At the HSE06 ΔSCF on r2SCAN+rVV10 geometries level, a surface Ga atom (bonded to 4 O, and to S of the adsorbate; 1.7 Å below the adsorbate-free surface's top heavy atom) beside intact adsorbed EtSH on clean a-InGaZnO4 slab (at a coverage of 0.86/nm²) (remark: its lab check passed, but had no case like this; one small patch, and a learned potential made the glass; its calibration, in a metal, may not carry over; at best metastable, as a reacted form is lower) shows a core-level Ga 2p3/2 binding energy (from the vacuum level of the adsorbate-free surface, calibrated to one measured line) of 1122.94 eV.